First-principles data

Within ωB97X-D3(BJ), the gas-phase abstraction SiH2Cl2 + GeH3 → SiH2Cl + GeH3Cl is found to have a reaction entropy at 298 K and 1 bar of 9.5 J/(mol K) and a zero-point contribution to the reaction enthalpy of 1.3 kJ/mol.
the gas-phase ligand exchange Cu(P(CH3)3)(acac) + SiH3N(CH3)2 → Cu(N(CH3)2)(P(CH3)3) + SiH3OC(CH3)(CHC(CH3)(O)) (acac: acetylacetonate) was studied in ωB97X-D3(BJ), where its reaction entropy at 298 K and 1 bar equals 5.5 J/(mol K) and its zero-point contribution to the reaction enthalpy equals -0.2 kJ/mol.